DFT results

HSE06 predicts that C on O's site next to W on Hf's site in monoclinic HfO2 (space group P21/c) (in its lowest form at each charge) (remark: not checked against measurements) has a lowest principal value of the force dipole tensor at defect charge q = 0 (positive when it dilates the crystal) of -3.1 eV, an intermediate eigenvalue of the elastic dipole tensor in charge state 0 (positive for lattice expansion) of -2.3 eV and an elastic dipole tensor, max. principal value (q = 0, > 0 for expansion) of 2.2 eV.